Computed values

fluorine atom bound to the bare ruthenium(0001) surface (surface coverage 0.99 /nm²) was studied in r2SCAN+rVV10, where its shortest interfacial F-Ru bond, adsorbate F to substrate Ru equals 2.23 Å.